DFT results

Q: What does HSE12 give for the (10-10) surface of Hf2As (P-62m) (12.5 Å film)?
A: The theoretical Eg is 0.0 eV.

Task: estimate the DFT-HSE06 result for a (100)-oriented surface of YNiCuSi2 (I-4m2) (7.9 Å thick layer).
Answer: theoretical Eg 0.0 eV

Task: estimate the DFT-PBEsol result for a (100)-oriented surface of HfTiNiSi2 (I-4m2) (3.8 Å thick layer).
Answer: theoretical Eg 0.0 eV

Q: What does DFT-HSE06 give for a (11-20)-oriented surface of MoGeO2 (R-3m) (8.4 Å thick layer)?
A: The theoretical Eg is 0.0 eV.

Q: What does HISS give for a (010)-oriented surface of Ba3LaS4 (P2/c) (8.7 Å thick layer)?
A: The theoretical Eg is 0.0 eV.

Task: estimate the DFT-r2SCAN result for a (101)-oriented surface of W3RuIr2 (P4/mmm) (10.7 Å thick layer).
Answer: theoretical Eg 0.0 eV

Q: What does DFT-HSE06 give for a (001)-oriented surface of Y2GaTe (Cmcm) (6.2 Å thick layer)?
A: The theoretical Eg is 0.0 eV.

Q: What does DFT-HSE06 give for LaAgS2O8 (P-3m1)?
A: The theoretical Eg is 5.6 eV.